Computed values

[PBEsol] Y₃Au₂Al₇ (R3̄m), Li atom occupying an Au lattice site, x_Li = 16.7%: D(E) averaged from about 0.4 eV below to about 0.4 eV above E_F = 0.375 states/eV per atom
[r²SCAN] Y₈As₄P₃S (R3̄m), Sb atom occupying a P lattice site, 1/6 substitution: lattice parameter a = 8.162 Å, unit cell dimension c = 19.98 Å, mean dopant–neighbour distance over the 6 closest atoms = 2.974 Å, ΔV/V (per-atom volumes) = 1.869 %
[r²SCAN] W2P3 (C2/m): lattice parameter a = 12.72 Å, lattice parameter b = 3.218 Å, unit cell dimension c = 9.255 Å
[HSE06] ZrPd6Si4 (P-6m2), In substituting for Pd (4-fold site), 1 in 18: D(E) averaged from about 0.4 eV below to about 0.4 eV above E_F = 0.282 states/eV per atom